Computed values

r2SCAN+rVV10 with HSE06 band edges gives I4/mcm Mo5Si3(100) on Ia-3 Sc2O3(100) (remark: this method failed a lab check: a barrier's change between two metals on one substrate) a Schottky barrier Φn of 1.41 eV and a Schottky barrier Φp of 4.27 eV. r2SCAN+rVV10 with HSE06 band edges gives a film of Ta₂C(10-10) (P-3m1) on Ga₂O₃(10-11) (R-3c) (remark: this method failed a lab check: a barrier's change between two metals on one substrate) a Schottky barrier Φn of 0.35 eV and a Schottky barrier Φp of 4.29 eV. r2SCAN+rVV10 with HSE06 band edges predicts that F-43m HfPdSn(110) on P42/mnm FeGa3(101) has a valence band lineup (film measured from the substrate) of 0.39 eV and a conduction band lineup (film measured from the substrate) of 0.05 eV. r²SCAN gives I in Pd at 600 K a grain-boundary segregation free energy ΔG_seg of -0.722 eV, a segregation energy at the most favorable site of -1.029 eV and a volume change per dissolved impurity atom of 7.982 Å3. r²SCAN gives La_Ti substitutional defect at the Si(110)/C49-TiSi₂(021) interface (at a coverage of 1.19 × 10¹⁴ atoms cm⁻²) (remark: the contact is strongly strained; an idealized interface; this method failed its lab check) a total energy with the impurity replacing Si in the interior of Si minus that with it at the main interface site of 4.41 eV, an energy difference between the impurity replacing titanium in the third atomic layer of C49-TiSi₂ and the impurity at the main interface site of 0.00 eV and an energy cost of moving the impurity from the main interface site to a substitutional Ti site in the bulk of C49-TiSi₂ of 3.31 eV. r2SCAN+rVV10 with HSE06 band edges gives the La₂Hf₂O₇(110) (Fd-3m)/Sr₃BiN(110) (Pm-3m) heterojunction a valence band lineup (film measured from the substrate) of -4.05 eV and a conduction band lineup (film measured from the substrate) of 1.13 eV. r2SCAN+rVV10 predicts that R-3 Zn2SiO4(11-20) on Pca21 ZrO2(110) has a work of separation W_sep of 1.67 J/m2, a minimum distance across the interface d_min of 1.99 angstrom and an interfacial dipole shift of 1.92 eV. r2SCAN+rVV10 predicts that Pm-3m TiTc(100) on P4/mmm FePt(001) has a work of separation W_sep of 4.66 J/m2, a minimum distance across the interface d_min of 2.40 angstrom and a work function of the film minus that of the substrate of -0.30 eV. r2SCAN+rVV10 predicts that the Cu₃Au(111)/AlN(11−20) (wurtzite structure) interface has an interfacial separation of 2.09 angstrom. r2SCAN+rVV10 with HSE06 band edges gives the PrOBr(001) (P4/nmm)/Sr₃As₄(110) (Fdd2) heterojunction (remark: 4f levels left out) a valence band lineup (film measured from the substrate) of -3.09 eV and a conduction band lineup (film measured from the substrate) of 1.16 eV. r2SCAN+rVV10 with HSE06 band edges gives a film of Pd₇Se₂(001) (P2₁/c) on LaCuOSe(101) (P4/nmm) (remark: this method failed a lab check: a barrier's change between two metals on one substrate) a Schottky barrier Φn of 1.86 eV and a Schottky barrier Φp of 0.76 eV. r2SCAN+rVV10 predicts that InN(11-20) (P6₃mc) covered by PbS(100) (Fm-3m) has a work of separation W_sep of 1.64 J/m2, a minimum distance across the interface d_min of 2.38 angstrom and an interfacial dipole shift of -0.18 eV. r2SCAN+rVV10 with HSE06 band edges gives the Lu₂SiO₅(10-1) (C2/c)/KHgF₃(100) (Pm-3m) heterojunction a valence band lineup (film measured from the substrate) of 0.37 eV and a conduction band lineup (film measured from the substrate) of 4.72 eV. r2SCAN with HSE06 band edges gives crystalline Ta on amorphous HfSiO4 with 7 O/nm² between them (remark: a learned potential made the glass; doubtful) a Schottky barrier Φp of 4.571 eV. HSE06 with spin–orbit coupling predicts that Hg₀.₁₂₅Cd₀.₈₇₅S₀.₁₂₅Te₀.₈₇₅/Cd₀.₃₇₅Hg₀.₆₂₅Te (substrate: CdTe(001)) has a conduction band lineup (second layer measured from the first layer) of -0.426 eV, a valence band lineup (first layer measured from the second layer) of -0.252 eV, a calculated energy gap of the first layer of 0.888 eV and a calculated energy gap of the second layer of 0.210 eV. r2SCAN+rVV10 predicts that AgInS₂(101) (I-42d) covered by BaH₂(001) (Pnma) has a work of separation W_sep of 0.98 J/m2, a minimum distance across the interface d_min of 1.76 angstrom and an interfacial dipole shift of -2.32 eV. a dielectric-dependent hybrid with spin–orbit coupling gives Ca₀.₅Pb₀.₅Hf₀.₇₅Ti₀.₂₅O₃/BiLuO₃ (substrate: LaAl₀.₂₅Lu₀.₇₅O₃(001)) a valence band lineup (first layer measured from the second layer) of -0.027 eV, a calculated energy gap of the first layer of 3.356 eV and a calculated energy gap of the second layer of 3.550 eV. r²SCAN predicts that largely disordered BeHf on amorphous Al2O3 (remark: a learned potential made the glass) has a vacuum work function of the separated metal slab of 3.537 eV and a work of adhesion Wad for rigid separation of 4.110 J/m2. HSE06 with spin–orbit coupling gives In₀.₆₂₅Al₀.₃₇₅As₀.₈₇₅Sb₀.₁₂₅/Al₀.₅Ga₀.₅As₀.₅Sb₀.₅ (substrate: InAs(001)) a conduction band lineup (second layer measured from the first layer) of 0.583 eV, a valence band lineup (first layer measured from the second layer) of -0.220 eV, a calculated energy gap of the first layer of 0.715 eV and a calculated energy gap of the second layer of 1.079 eV. r2SCAN+rVV10 predicts that Ba₃P₁₄(010) (P2₁/c) covered by PtSb(10-11) (P6₃/mmc) has a minimum distance across the interface d_min of 2.26 angstrom and an interfacial dipole shift of 0.47 eV. r²SCAN gives Au(001)/GaAs(001) contact with Pt substituted for Au at the interface (at a coverage of 0.78 × 10¹⁴ atoms cm⁻²) (remark: an idealized interface; this method failed its lab check on Si and Ge) a solute segregation energy ΔE_seg referenced to a bulk-like site in Au of -0.37 eV and an electron Schottky barrier height shift, doped minus undoped of 0.00 eV. r2SCAN+rVV10 predicts that ZnGa₂O₄(110) (Fd-3m) covered by BAs(110) (F-43m) has a work of separation W_sep of 1.88 J/m2, a minimum distance across the interface d_min of 1.41 angstrom and an interfacial dipole shift of 0.17 eV. r2SCAN+rVV10 gives the TiN(110)–1L-GaTe interface a work of adhesion W_adh for rigid separation of 1.039 J/m2, an interfacial spacing of 2.684 angstrom, a work function Φ of the contact of 3.058 eV and a change in E_vac after adding the 2D layer of 0.927 eV. r2SCAN with HSE06 band edges predicts that a Be contact to F-terminated diamond(111) (remark: this method failed its lab check) has a Schottky barrier Φn of 1.98 eV and a Schottky barrier Φp of 3.32 eV. r2SCAN+rVV10 with HSE06 band edges gives the InGaSb₂(100) (P-4m2) [zincblende (110)]/GaP(110) (F-43m) heterojunction a valence band lineup (film measured from the substrate) of 0.95 eV and a conduction band lineup (film measured from the substrate) of -1.15 eV. r2SCAN+rVV10 gives the TaS₂–1L-ZrSe₂ interface a work of adhesion W_adh for rigid separation of 0.267 J/m2, an interfacial spacing of 3.307 angstrom, a work function Φ of the contact of 6.130 eV and a change in E_vac after adding the 2D layer of -0.179 eV. r2SCAN+rVV10 predicts that CaPtO₃(010) (Cmcm) covered by NbIr(100) (P4/mmm) (remark: this method failed a lab check: work of separation) has a work of separation W_sep of 5.71 J/m2. r2SCAN+rVV10 with HSE06 band edges predicts that a film of ZrRu(100) (Pm-3m) on Tl₂PtCl₆(100) (Fm-3m) (remark: this method failed a lab check: a barrier's change between two metals on one substrate) has a Schottky barrier Φn of 0.56 eV and a Schottky barrier Φp of 2.00 eV. r2SCAN+rVV10 gives the Fe(110)/TiO₂(100) (rutile structure) interface an interfacial separation of 1.38 angstrom. r2SCAN+rVV10 with HSE06 band edges gives P-43m Cu3NbSe4(110) on P-4m2 Ga2AsP(100) [zincblende (110)] a valence band lineup (film measured from the substrate) of -0.27 eV and a conduction band lineup (film measured from the substrate) of 0.12 eV. r²SCAN predicts that ScAl3 on 3C-SiC(110) has an interfacial energy σ of 1.64 J/m2. r2SCAN+rVV10 predicts that the Ni(100)–1L-WSe₂ interface has a work of adhesion W_adh for rigid separation of 1.232 J/m2, an interfacial spacing of 2.227 angstrom, a work function Φ of the contact of 5.077 eV and a change in E_vac after adding the 2D layer of -0.787 eV.